DFT results

| compound | symmetry | system | theory | electronic density of states near the Fermi level (within about 0.2 eV) [states/eV per atom] |
|---|---|---|---|---|
| W2AlN3 | Immm | pressure: 8 GPa | GGA-PBE | 0.252 |
| Cu2As | P4/nmm | - | r²SCAN | 0.318 |